{"compound": "TiLi2N2", "space_group": "P-3m1", "method": "optB86b-vdW", "density ρ [g/cm^3]": 3.41}
{"compound": "BaPb(CO3)2", "space_group": "Pmm2", "method": "r²SCAN", "density ρ [g/cm^3]": 5.85, "energy above the convex hull of competing phases [meV atom⁻¹]": 61, "energy of cohesion [eV/atom]": 5.62}
{"compound": "Ga4CdLi", "space_group": "P-6m2", "method": "r²SCAN", "density ρ [g/cm^3]": 5.93, "energy above the convex hull of competing phases [meV atom⁻¹]": 75, "energy of cohesion [eV/atom]": 2.43, "electronic density of states at the Fermi level N(E_F) [per eV per atom]": 0.25}
{"compound": "HgYbNa2As2", "space_group": "Pmc21", "method": "r²SCAN", "density ρ [g/cm^3]": 6.80, "energy of cohesion [eV/atom]": 2.48, "electronic density of states at the Fermi level N(E_F) [per eV per atom]": 0.084}
{"compound": "ordered Ga0.5Al0.5N", "space_group": "Pna21", "method": "r²SCAN", "density ρ [g/cm^3]": 4.76, "energy above the convex hull of competing phases [meV atom⁻¹]": 2, "energy of cohesion [eV/atom]": 5.14}
{"compound": "CrB-type ScSi", "method": "r²SCAN", "density ρ [g/cm^3]": 3.35, "energy above the convex hull of competing phases [meV atom⁻¹]": -78, "energy of cohesion [eV/atom]": 5.22, "electronic density of states at the Fermi level N(E_F) [per eV per atom]": 0.49, "lab value": "density 3.363 g/cm³ (X-ray)"}
{"compound": "InFeSe2", "space_group": "C2/m", "method": "r2SCAN+rVV10", "density ρ [g/cm^3]": 5.72, "energy of cohesion [eV/atom]": 3.62}
{"compound": "Ba2TlNaTe4", "space_group": "I-42m", "method": "r²SCAN", "density ρ [g/cm^3]": 5.91, "energy above the convex hull of competing phases [meV atom⁻¹]": 54, "energy of cohesion [eV/atom]": 3.34}
{"compound": "La2SiI", "space_group": "P63/mmc", "method": "r²SCAN", "density ρ [g/cm^3]": 5.34, "energy above the convex hull of competing phases [meV atom⁻¹]": -42, "energy of cohesion [eV/atom]": 4.64, "electronic density of states at the Fermi level N(E_F) [per eV per atom]": 0.54}
{"compound": "ordered Cs0.5Na0.5Hg2", "space_group": "P6/mmm", "method": "r²SCAN", "density ρ [g/cm^3]": 8.10, "energy above the convex hull of competing phases [meV atom⁻¹]": -17, "energy of cohesion [eV/atom]": 0.90, "electronic density of states at the Fermi level N(E_F) [per eV per atom]": 0.41}
{"compound": "TlNbO3", "space_group": "P4mm", "method": "r2SCAN+rVV10", "density ρ [g/cm^3]": 7.56, "energy of cohesion [eV/atom]": 5.85}
{"compound": "AcKPo2", "space_group": "I41/amd", "method": "r2SCAN+rVV10", "density ρ [g/cm^3]": 6.75, "energy above the convex hull of competing phases [meV atom⁻¹]": 38, "energy of cohesion [eV/atom]": 3.87}
{"compound": "Ga2PdLa", "space_group": "Cmcm", "method": "r²SCAN", "density ρ [g/cm^3]": 7.88, "energy above the convex hull of competing phases [meV atom⁻¹]": 53, "energy of cohesion [eV/atom]": 4.23, "electronic density of states at the Fermi level N(E_F) [per eV per atom]": 0.63}
{"compound": "PbGa3Zn2Ba5", "space_group": "P-6m2", "method": "r²SCAN", "density ρ [g/cm^3]": 5.84, "energy above the convex hull of competing phases [meV atom⁻¹]": 13, "energy of cohesion [eV/atom]": 2.73, "electronic density of states at the Fermi level N(E_F) [per eV per atom]": 0.17}
{"compound": "BiTl3Hg", "space_group": "I4mm", "method": "r2SCAN+rVV10", "density ρ [g/cm^3]": 11.71, "energy above the convex hull of competing phases [meV atom⁻¹]": 17, "energy of cohesion [eV/atom]": 2.09, "electronic density of states at the Fermi level N(E_F) [per eV per atom]": 0.42}
{"compound": "ZnMnO2", "space_group": "Pmc21", "method": "r2SCAN+U", "density ρ [g/cm^3]": 5.03, "energy above the convex hull of competing phases [meV atom⁻¹]": 10}